* hexagonal La2Au6Ge3 [P-62m]: r²SCAN permittivity at 633 nm (ε1) -2.3, permittivity at 633 nm (ε2) 16
* InGa [P21/m]: r²SCAN permittivity at 633 nm (ε1) -39, permittivity at 633 nm (ε2) 27
* tetragonal CoRu2Al3 [P4/mmm]: r²SCAN permittivity at 633 nm (ε1) -2.0, permittivity at 633 nm (ε2) 10
* tetragonal Ga8Al [I4/mmm]: r²SCAN permittivity at 633 nm (ε1) -51, permittivity at 633 nm (ε2) 20